Task: estimate the HSE06+D3 result for Sn3ZnO4 (Amm2) (-2% biaxial strain in the (001) plane).
Answer: longest center-to-vertex distance in the Zn coordination polyhedron 2.013 Å and strain perpendicular to the (001) plane 0.756 %

Q: What does r2SCAN give for Zn3BeSe4 (No. 6) (+2.4% biaxial strain in the (010) plane)?
A: The longest center-to-vertex distance in the Zn coordination polyhedron is 2.527 Å and the strain perpendicular to the (010) plane is -1.585 %.

Task: estimate the r2SCAN result for CsZnI3 (Cmc21) (at 6 GPa).
Answer: longest center-to-vertex distance in the Zn coordination polyhedron 2.574 Å and relative change in volume ΔV/V0 -25.08 %